First-principles data

formula & space group & method & result \\
\hline
Sr$_{2}$PtGa & R3m, rhombohedral & r²SCAN+rVV10 & N(E$_{F}$) with SOC 0.83 per eV per atom \\
Pd4Pt4Sn & I4/mmm & r²SCAN & N(E$_{F}$) with SOC 0.95 per eV per atom \\
Y$_{2}$Pt$_{3}$Zn & Fmmm, orthorhombic & r²SCAN & N(E$_{F}$) with SOC 0.68 per eV per atom; binding energy per atom relative to free atoms (SOC included) 5.19 eV per atom \\
HfNiZn$_{5}$ & P4/mmm, tetragonal & r²SCAN & N(E$_{F}$) with SOC 0.35 per eV per atom; binding energy per atom relative to free atoms (SOC included) 2.77 eV per atom \\
AgGaSn$_{3}$ & C2/m, monoclinic & r²SCAN & N(E$_{F}$) with SOC 0.35 per eV per atom \\
Ti$_{3}$WAl & C2/m, monoclinic & r²SCAN & N(E$_{F}$) with SOC 0.84 per eV per atom; binding energy per atom relative to free atoms (SOC included) 5.21 eV per atom \\
La5Sn2N2 & P4/mmm & r²SCAN+rVV10 & N(E$_{F}$) with SOC 0.33 per eV per atom \\
Y$_{2}$TiIr$_{4}$Ge$_{3}$ & P$\bar{4}$m2, tetragonal & r²SCAN & N(E$_{F}$) with SOC 0.50 per eV per atom \\
MgPtCu$_{2}$ & I$\bar{4}$m2, tetragonal & r²SCAN & N(E$_{F}$) with SOC 0.25 per eV per atom; binding energy per atom relative to free atoms (SOC included) 4.01 eV per atom \\
PtGaSi & F-43m & r²SCAN & N(E$_{F}$) with SOC 0.29 per eV per atom \\
ordered Sn$_{0.5}$Ge$_{0.5}$Se & P2$_{1}$/m, monoclinic & r²SCAN+rVV10 & N(E$_{F}$) with SOC 0.002 per eV per atom \\
Ca$_{2}$Pt$_{4}$GaGe$_{3}$ & P$\bar{4}$m2, tetragonal & r²SCAN & N(E$_{F}$) with SOC 0.53 per eV per atom \\
Dy$_{2}$Ir$_{3}$Ge$_{5}$ & Ibam, orthorhombic & r²SCAN & N(E$_{F}$) with SOC 0.33 per eV per atom \\
Ba$_{6}$Pt$_{2}$Ag & R3, rhombohedral & r²SCAN & N(E$_{F}$) with SOC 0.83 per eV per atom \\
PaTc2Al & P4/mmm & r²SCAN & N(E$_{F}$) with SOC 0.81 per eV per atom \\
Sr$_{3}$Co$_{2}$Sn$_{7}$ & Cmmm, orthorhombic & r²SCAN & N(E$_{F}$) with SOC 0.54 per eV per atom \\
BiTeO$_{4}$ & C2/c, monoclinic & r²SCAN & N(E$_{F}$) with SOC 0.15 per eV per atom \\
MnFe3Pt12 & P4/mmm & r²SCAN & N(E$_{F}$) with SOC 0.79 per eV per atom; binding energy per atom relative to free atoms (SOC included) 5.26 eV per atom \\
CuAu$_{5}$Zn$_{6}$ & Immm, orthorhombic & r²SCAN & N(E$_{F}$) with SOC 0.23 per eV per atom \\
Tl$_{2}$Ra$_{3}$O$_{6}$ & I4/mmm, tetragonal & r²SCAN & N(E$_{F}$) with SOC 0.08 per eV per atom \\
HfTi2Co4As4 & Pm & r²SCAN & N(E$_{F}$) with SOC 0.42 per eV per atom \\
Ta$_{4}$Fe$_{4}$Si$_{7}$ & I4/mmm, tetragonal & r²SCAN & N(E$_{F}$) with SOC 0.42 per eV per atom; binding energy per atom relative to free atoms (SOC included) 5.87 eV per atom \\
FeNiPt & C2, monoclinic & r²SCAN & N(E$_{F}$) with SOC 0.61 per eV per atom; binding energy per atom relative to free atoms (SOC included) 4.99 eV per atom \\
Tl$_{3}$Pu$_{3}$SnS$_{8}$ & R$\bar{3}$m, rhombohedral & r²SCAN+rVV10 & N(E$_{F}$) with SOC 0.54 per eV per atom \\